hexagonal close-packed Tc, (10-10) surface, 9.4 Å thick / r²SCAN (remark: doubtful: it includes the strain energy of another functional's geometry) / specific surface energy: 2.7 J/m²
scheelite-type YAsO4 (I41/a), (001) surface, 5.6 Å film / PBEsol / specific surface energy: 0.8 J/m²